Computed values

Task: estimate the PBE0 result for the N_i–N_i complex in AlN (aluminum nitride).
Answer: pair binding energy (N_i• + N_i• ⇌ (N_i-N_i)••, isolated defects minus complex) 1.91 eV, pair binding energy (N_i× + N_i• ⇌ (N_i-N_i)•, isolated defects minus complex) 2.07 eV, pair binding energy (N_i× + N_i× ⇌ (N_i-N_i)×, isolated defects minus complex) 1.61 eV, pair binding energy (N_i′ + N_i× ⇌ (N_i-N_i)′, isolated defects minus complex) 0.91 eV and pair binding energy (N_i′ + N_i′ ⇌ (N_i-N_i)′′, isolated defects minus complex) 0.17 eV

Q: What does r2SCAN with HSE06 band edges give for a H_i center in monoclinic gallium sesquisulfide (Cc)?
A: The E(+/-) - E_VBM is 2.04 eV and the E_CBM - E(+/-) is 0.91 eV.

Q: What does HSE give for the (11-20) facet of In7S10 (R32) (outermost layer S, subsurface 2 S, from the bulk band edges)?
A: The CBM depth below vacuum is 4.13 eV.

Q: What does DD-RSH-CAM give for a Sb_Sn center in La2SnS5 (Pbam)?
A: The E(+/0) - E_VBM is 0.50 eV, the E_CBM - E(+/0) is 0.14 eV, the E(0/-) - E_VBM is 0.58 eV and the E_CBM - E(0/-) is 0.07 eV.

Q: What does r²SCAN give for a Va_Te× center in BiGaTeO6 (P312) (Te-rich conditions)?
A: The energy of formation is 9.77 eV.

Q: What does r²SCAN give for a self-trapped hole polaron in YZnPO (R-3m) (remark: no self-trapped carrier was found)?
A: The polaron self-trapping energy is 0.00 eV.

Q: What does r²SCAN give for the (011) surface of AgMnSnS4 (Imma) (ending in half a plane of Sn over Ag, from the bulk band edges)?
A: The ionization energy is 5.36 eV.

Task: estimate the r2SCAN+rVV10 with HSE06 band edges result for a Va_Bi center in CaMg2Bi2 (P-3m1).
Answer: zero-phonon line for hole capture in charge state 0 0.74 eV, structural relaxation energy after a defect of charge 0 captures a hole 0.28 eV, average phonon energy ⟨ħω⟩ for hole trapping at a defect of charge 0 19 meV, lower-bound estimate of the Huang–Rhys parameter S for hole trapping in charge state 0 14.5, classical hole capture barrier (q = 0) 0.19 eV and emission peak energy for radiative hole capture in charge state 0 0.46 eV

Q: What does HSE give for a Li_i center in orthorhombic dicalcium silicide (Pnma)?
A: The E(+/0) - E_VBM is 0.71 eV and the E_CBM - E(+/0) is 0.00 eV.

Task: estimate the r²SCAN result for the (001) surface of Mg5In6Sn (Immm) (ending in MgIn2 over Mg).
Answer: isotropic part of the surface stress tensor (positive for tension) 1.6 N/m

Q: What does r2SCAN on a learned potential's paths give for Mg_i migration in sellaite (magnesium fluoride) (ion charge: 2, path: the easiest that leads in all three directions)?
A: The 3D migration barrier is 0.54 eV.

Q: What does HSE give for Pt migration by the interstitial mechanism in BeO (P63mc) (wurtzite, charge 0)?
A: The migration barrier in the (0 0 1) plane is 1.16 eV.